Relaxed structures from a DFT study of CuPd (Pm-3m); in tension along [100]

They can include metastable forms, forms that only their symmetry keeps from distorting, and reference structures, such as a clean host or a free molecule. Many lattices were held, and may come from another functional.

The crystal (CuPd), relaxed in r2SCAN with its tensile strain held at 1% and its other strains free:
{"group": "P4/mmm", "cell": {"a": 2.967, "c": 3.01}, "sites": [["Cu", "1a", 0, 0, 0], ["Pd", "1d", 0.5, 0.5, 0.5]]}

The crystal (CuPd), relaxed in r2SCAN with its tensile strain held at 2.5% and its other strains free:
{"group": "P4/mmm", "cell": {"a": 2.947, "c": 3.054}, "sites": [["Cu", "1a", 0, 0, 0], ["Pd", "1d", 0.5, 0.5, 0.5]]}

The crystal (CuPd), relaxed in r2SCAN with its tensile strain held at 5% and its other strains free:
{"group": "P4/mmm", "cell": {"a": 2.914, "c": 3.129}, "sites": [["Cu", "1a", 0, 0, 0], ["Pd", "1d", 0.5, 0.5, 0.5]]}

The crystal (CuPd), relaxed in r2SCAN with its tensile strain held at 3.75% and its other strains free:
{"group": "P4/mmm", "cell": {"a": 2.931, "c": 3.092}, "sites": [["Cu", "1a", 0, 0, 0], ["Pd", "1d", 0.5, 0.5, 0.5]]}

The crystal (CuPd), relaxed in r2SCAN with its tensile strain held at 3.12% and its other strains free:
{"group": "P4/mmm", "cell": {"a": 2.939, "c": 3.073}, "sites": [["Cu", "1a", 0, 0, 0], ["Pd", "1d", 0.5, 0.5, 0.5]]}

The crystal (CuPd), relaxed in r2SCAN with its tensile strain held at 4.37% and its other strains free:
{"group": "P4/mmm", "cell": {"a": 2.922, "c": 3.11}, "sites": [["Cu", "1a", 0, 0, 0], ["Pd", "1d", 0.5, 0.5, 0.5]]}

The crystal (CuPd), relaxed in r2SCAN with its tensile strain held at 6.25% and its other strains free:
{"group": "P4/mmm", "cell": {"a": 2.897, "c": 3.166}, "sites": [["Cu", "1a", 0, 0, 0], ["Pd", "1d", 0.5, 0.5, 0.5]]}

The crystal (CuPd), relaxed in r2SCAN with its tensile strain held at 5.63% and its other strains free:
{"group": "P4/mmm", "cell": {"a": 2.906, "c": 3.148}, "sites": [["Cu", "1a", 0, 0, 0], ["Pd", "1d", 0.5, 0.5, 0.5]]}

The crystal (CuPd), relaxed in r2SCAN with its tensile strain held at 10% and its other strains free:
{"group": "P4/mmm", "cell": {"a": 2.848, "c": 3.278}, "sites": [["Cu", "1a", 0, 0, 0], ["Pd", "1d", 0.5, 0.5, 0.5]]}

The crystal (CuPd), relaxed in r2SCAN with its tensile strain held at 8.75% and its other strains free:
{"group": "P4/mmm", "cell": {"a": 2.865, "c": 3.241}, "sites": [["Cu", "1a", 0, 0, 0], ["Pd", "1d", 0.5, 0.5, 0.5]]}

The crystal (CuPd), relaxed in r2SCAN with its tensile strain held at 7.5% and its other strains free:
{"group": "P4/mmm", "cell": {"a": 2.881, "c": 3.203}, "sites": [["Cu", "1a", 0, 0, 0], ["Pd", "1d", 0.5, 0.5, 0.5]]}

The crystal (CuPd), relaxed in PBEsol with its tensile strain held at 1% and its other strains free:
{"group": "P4/mmm", "cell": {"a": 2.948, "c": 2.991}, "sites": [["Cu", "1a", 0, 0, 0], ["Pd", "1d", 0.5, 0.5, 0.5]]}

The crystal (CuPd), relaxed in PBEsol with its tensile strain held at 2.5% and its other strains free:
{"group": "P4/mmm", "cell": {"a": 2.928, "c": 3.036}, "sites": [["Cu", "1a", 0, 0, 0], ["Pd", "1d", 0.5, 0.5, 0.5]]}

The crystal (CuPd), relaxed in PBEsol with its tensile strain held at 5% and its other strains free:
{"group": "P4/mmm", "cell": {"a": 2.895, "c": 3.11}, "sites": [["Cu", "1a", 0, 0, 0], ["Pd", "1d", 0.5, 0.5, 0.5]]}

The crystal (CuPd), relaxed in PBEsol with its tensile strain held at 7.5% and its other strains free:
{"group": "P4/mmm", "cell": {"a": 2.862, "c": 3.184}, "sites": [["Cu", "1a", 0, 0, 0], ["Pd", "1d", 0.5, 0.5, 0.5]]}

The crystal (CuPd), relaxed in PBEsol with its tensile strain held at 6.25% and its other strains free:
{"group": "P4/mmm", "cell": {"a": 2.879, "c": 3.147}, "sites": [["Cu", "1a", 0, 0, 0], ["Pd", "1d", 0.5, 0.5, 0.5]]}

The crystal (CuPd), relaxed in PBEsol with its tensile strain held at 10% and its other strains free:
{"group": "P4/mmm", "cell": {"a": 2.829, "c": 3.258}, "sites": [["Cu", "1a", 0, 0, 0], ["Pd", "1d", 0.5, 0.5, 0.5]]}

The crystal (CuPd), relaxed in PBEsol with its tensile strain held at 6.75% and its other strains free:
{"group": "P4/mmm", "cell": {"a": 2.872, "c": 3.161}, "sites": [["Cu", "1a", 0, 0, 0], ["Pd", "1d", 0.5, 0.5, 0.5]]}

The crystal (CuPd), relaxed in RPBE with its tensile strain held at 1% and its other strains free:
{"group": "P4/mmm", "cell": {"a": 3.032, "c": 3.076}, "sites": [["Cu", "1a", 0, 0, 0], ["Pd", "1d", 0.5, 0.5, 0.5]]}

The crystal (CuPd), relaxed in RPBE with its tensile strain held at 2.5% and its other strains free:
{"group": "P4/mmm", "cell": {"a": 3.012, "c": 3.122}, "sites": [["Cu", "1a", 0, 0, 0], ["Pd", "1d", 0.5, 0.5, 0.5]]}

The crystal (CuPd), relaxed in RPBE with its tensile strain held at 5% and its other strains free:
{"group": "P4/mmm", "cell": {"a": 2.978, "c": 3.198}, "sites": [["Cu", "1a", 0, 0, 0], ["Pd", "1d", 0.5, 0.5, 0.5]]}

The crystal (CuPd), relaxed in RPBE with its tensile strain held at 10% and its other strains free:
{"group": "P4/mmm", "cell": {"a": 2.91, "c": 3.35}, "sites": [["Cu", "1a", 0, 0, 0], ["Pd", "1d", 0.5, 0.5, 0.5]]}

The crystal (CuPd), relaxed in RPBE with its tensile strain held at 6.25% and its other strains free:
{"group": "P4/mmm", "cell": {"a": 2.961, "c": 3.236}, "sites": [["Cu", "1a", 0, 0, 0], ["Pd", "1d", 0.5, 0.5, 0.5]]}

The crystal (CuPd), relaxed in RPBE with its tensile strain held at 8.75% and its other strains free:
{"group": "P4/mmm", "cell": {"a": 2.927, "c": 3.312}, "sites": [["Cu", "1a", 0, 0, 0], ["Pd", "1d", 0.5, 0.5, 0.5]]}

The crystal (CuPd), relaxed in RPBE with its tensile strain held at 7.5% and its other strains free:
{"group": "P4/mmm", "cell": {"a": 2.944, "c": 3.274}, "sites": [["Cu", "1a", 0, 0, 0], ["Pd", "1d", 0.5, 0.5, 0.5]]}

The crystal (CuPd), relaxed in RPBE with its tensile strain held at 8.43% and its other strains free:
{"group": "P4/mmm", "cell": {"a": 2.932, "c": 3.302}, "sites": [["Cu", "1a", 0, 0, 0], ["Pd", "1d", 0.5, 0.5, 0.5]]}

The crystal (CuPd), relaxed in RPBE with its tensile strain held at 7.84% and its other strains free:
{"group": "P4/mmm", "cell": {"a": 2.94, "c": 3.284}, "sites": [["Cu", "1a", 0, 0, 0], ["Pd", "1d", 0.5, 0.5, 0.5]]}

The crystal (CuPd), relaxed in RPBE with its tensile strain held at 8.12% and its other strains free:
{"group": "P4/mmm", "cell": {"a": 2.936, "c": 3.293}, "sites": [["Cu", "1a", 0, 0, 0], ["Pd", "1d", 0.5, 0.5, 0.5]]}

The crystal (CuPd), relaxed in RPBE with its tensile strain held at 6.88% and its other strains free:
{"group": "P4/mmm", "cell": {"a": 2.952, "c": 3.255}, "sites": [["Cu", "1a", 0, 0, 0], ["Pd", "1d", 0.5, 0.5, 0.5]]}
